Calculated properties

HSE06 predicts that trigonal TiMo2SSe5 [P3m1] has a computed band gap E_g of 0.00 eV.